Calculated properties

An isolated sheet of Ni2FeCl6 was studied in DFT-PBEsol, where its average nearest-neighbor distance equals 2.370 angstrom, its out-of-plane distance between the outermost atoms equals 2.748 angstrom, its unit cell dimension a equals 3.424 angstrom, its cell parameter along the b axis equals 17.90 angstrom and its mean distance between the iron site and the 6 closest atoms equals 2.423 angstrom.

Within DFT (LDA), an isolated sheet of Ga4Te2SeS is found to have an average nearest-neighbor distance of 2.442 angstrom, an out-of-plane distance between the outermost atoms of 5.120 angstrom, a unit cell dimension a of 3.835 angstrom, a cell parameter along the b axis of 6.585 angstrom and a mean distance between the gallium site and the 4 closest atoms of 2.487 angstrom.

Within DFT-PBE, Cu2Pt (P-3m1) (in the unit cell of PtNi2) is found to have an average nearest-neighbor distance of 2.537 angstrom and a mean distance between the copper site and the 12 closest atoms of 2.614 angstrom.

Within DFT (LDA), an isolated sheet of Ti4S4Te3Se is found to have an average nearest-neighbor distance of 2.470 angstrom, an out-of-plane distance between the outermost atoms of 3.190 angstrom, a unit cell dimension a of 6.872 angstrom and a mean distance between the titanium site and the 6 closest atoms of 2.530 angstrom.

Within DFT-r2SCAN, Ti2HfBa3O9 (Pmm2) (+1.6% strain along [010], no Poisson relaxation) is found to have an average nearest-neighbor distance of 2.132 angstrom, a shortest O nearest-neighbour distance of 1.831 angstrom and a distance from oxygen to the furthest atom in its first coordination sphere of 2.139 angstrom.

Within DFT-PBEsol, an isolated sheet of Ga2Sb4Te9 is found to have an average nearest-neighbor distance of 2.849 angstrom, an out-of-plane distance between the outermost atoms of 7.666 angstrom, a unit cell dimension a of 4.112 angstrom, a cell parameter along the b axis of 21.48 angstrom and a mean distance between the gallium site and the 6 closest atoms of 2.952 angstrom.

PbSnO3 (Pm-3m) (on the lattice of PbTiO3) was studied in DFT-PBEsol, where its average nearest-neighbor distance equals 2.123 angstrom and its mean distance between the tin site and the 6 closest atoms equals 1.961 angstrom.

GeSi3C3Sn (C2) (+4.5% equibiaxial strain in (001), other strain components zero) was studied in DFT-PBEsol, where its average nearest-neighbor distance equals 2.038 angstrom, its shortest Sn nearest-neighbour distance equals 2.233 angstrom and its distance from tin to the furthest atom in its first coordination sphere equals 2.550 angstrom.

VN (P63/mmc) (+1% biaxial strain in the (0001) plane, other dimensions held) was studied in DFT-PBEsol, where its average nearest-neighbor distance equals 2.046 angstrom, its shortest V nearest-neighbour distance equals 2.046 angstrom and its distance from vanadium to the furthest atom in its first coordination sphere equals 2.046 angstrom.

SnSi7C4Ge4 (P3m1) (+1.6% equibiaxial strain in (0001), other strain components zero) was studied in DFT-PBEsol, where its average nearest-neighbor distance equals 2.080 angstrom, its shortest Ge nearest-neighbour distance equals 2.293 angstrom and its distance from germanium to the furthest atom in its first coordination sphere equals 2.401 angstrom.

Within DFT (LDA), Ti3Nb3C4 (P3m1) (on the lattice of Ti3V3C4) is found to have an average nearest-neighbor distance of 2.049 angstrom and a mean radius of the first coordination shell around the niobium site of 2.107 angstrom.

GeSb2S4 (R3m) (in the unit cell of GeSb2Se4) was studied in rVV10, where its average nearest-neighbor distance equals 2.738 angstrom and its mean radius of the first coordination shell around the sulfur site equals 2.817 angstrom.

Zr2HfGeO8 (I-4) (+1% equibiaxial strain in (001), other strain components zero) was studied in DFT-PBEsol, where its average nearest-neighbor distance equals 1.954 angstrom, its shortest Zr nearest-neighbour distance equals 2.052 angstrom and its distance from zirconium to the furthest atom in its first coordination sphere equals 2.243 angstrom.

Within DFT-PBEsol, CaSrAsBr (Pmm2) (in the unit cell of SrCaAsI) is found to have an average nearest-neighbor distance of 2.943 angstrom and a mean distance between the bromine site and the 4 closest atoms of 3.207 angstrom.

Ti5SiN8 (F-43m) (+2% equibiaxial strain in (001), other strain components zero) was studied in DFT-r2SCAN, where its average nearest-neighbor distance equals 1.931 angstrom, its shortest Ti nearest-neighbour distance equals 1.951 angstrom and its distance from titanium to the furthest atom in its first coordination sphere equals 2.137 angstrom.

An isolated sheet of MoSTe was studied in DFT-PBE, where its average nearest-neighbor distance equals 2.534 angstrom, its out-of-plane distance between the outermost atoms equals 3.380 angstrom, its unit cell dimension a equals 3.369 angstrom and its mean distance between the molybdenum site and the 6 closest atoms equals 2.582 angstrom.

Within DFT-PBEsol, SnPt (P63/mmc) (in the unit cell of AuSn) is found to have an average nearest-neighbor distance of 2.815 angstrom and a mean distance between the platinum site and the 8 closest atoms of 2.838 angstrom.

ReO3-type MoO3 (Pm-3m) (in the unit cell of OsO3) was studied in DFT-PBE, where its average nearest-neighbor distance equals 1.887 angstrom and its mean distance between the molybdenum site and the 6 closest atoms equals 1.887 angstrom.

Within DFT-PBEsol, gamma′-Co4N (in the unit cell of Mn4N) is found to have an average nearest-neighbor distance of 1.995 angstrom and a mean radius of the first coordination shell around the cobalt site of 2.351 angstrom.

Within DFT-PBE, AgCsF3 perovskite (I4/mcm) (+4.5% equibiaxial strain in (001), other strain components zero) is found to have an average nearest-neighbor distance of 2.335 angstrom, a shortest Cs nearest-neighbour distance of 3.291 angstrom and a distance from cesium to the furthest atom in its first coordination sphere of 3.439 angstrom.

SnInAg5Sb (Pmm2) (+3% equibiaxial strain in (001), other strain components zero) was studied in DFT-PBEsol, where its average nearest-neighbor distance equals 2.932 angstrom and its shortest Sn nearest-neighbour distance equals 2.944 angstrom.

CuNiRu (I4mm) (in the unit cell of CoNiCu) was studied in DFT-PBEsol, where its average nearest-neighbor distance equals 2.432 angstrom and its mean distance between the ruthenium site and the 12 closest atoms equals 2.494 angstrom.

InNi2Ti2P (R3m) (in the unit cell of Ti2Ni2AlP) was studied in DFT-PBE, where its average nearest-neighbor distance equals 2.331 angstrom and its mean distance between the indium site and the 10 closest atoms equals 2.709 angstrom.

Within DFT (LDA), TaLi7O6 (R3) (-1.5% strain along [0001], no Poisson relaxation) is found to have an average nearest-neighbor distance of 1.877 angstrom, a shortest O nearest-neighbour distance of 1.819 angstrom and a distance from oxygen to the furthest atom in its first coordination sphere of 2.043 angstrom.

Within DFT-PBEsol, ordered Sn0.75Ge0.25O2 (Pmmm) (-1.5% equibiaxial strain in (001), other strain components zero) is found to have an average nearest-neighbor distance of 1.973 angstrom, a shortest Ge nearest-neighbour distance of 1.902 angstrom and a distance from germanium to the furthest atom in its first coordination sphere of 1.969 angstrom.

Ga2Ag2SeS3 (P1) (+2.4% equibiaxial strain in (001), other strain components zero) was studied in DFT-PBEsol, where its average nearest-neighbor distance equals 2.361 angstrom, its shortest Ga nearest-neighbour distance equals 2.188 angstrom and its distance from gallium to the furthest atom in its first coordination sphere equals 2.632 angstrom.

Within DFT-PBEsol, AlCu (P4/mmm) (+2.25% biaxial strain in the (001) plane, other dimensions held) is found to have an average nearest-neighbor distance of 2.616 angstrom, a shortest Cu nearest-neighbour distance of 2.616 angstrom and a distance from copper to the furthest atom in its first coordination sphere of 2.881 angstrom.

Within r2SCAN+D3(BJ), ordered AlSe0.75S0.25 (Cm) (in the unit cell of Ga4Se3S) is found to have an average nearest-neighbor distance of 2.393 angstrom and a mean distance between the aluminum site and the 4 closest atoms of 2.448 angstrom.

Sn3SeO6 (P-1) (+1.6% equibiaxial strain in (001), other strain components zero) was studied in rev-vdW-DF2, where its average nearest-neighbor distance equals 1.941 angstrom, its shortest Sn nearest-neighbour distance equals 2.168 angstrom and its distance from tin to the furthest atom in its first coordination sphere equals 2.850 angstrom.

Within DFT-PBEsol, Al2InAs3 (P3m1) (in the unit cell of InAl2Sb3) is found to have an average nearest-neighbor distance of 2.674 angstrom and a mean distance between the arsenic site and the 4 closest atoms of 2.713 angstrom.

Within DFT (LDA), WNbO4 (Cmmm) (-2.4% equibiaxial strain in (100), other strain components zero) is found to have an average nearest-neighbor distance of 1.944 angstrom, a shortest W nearest-neighbour distance of 1.937 angstrom and a distance from tungsten to the furthest atom in its first coordination sphere of 1.987 angstrom.

GaCu2ScO4 (P2/m) (in the unit cell of ScCu2InO4) was studied in DFT-PBE, where its average nearest-neighbor distance equals 1.954 angstrom and its mean distance between the gallium site and the 6 closest atoms equals 2.124 angstrom.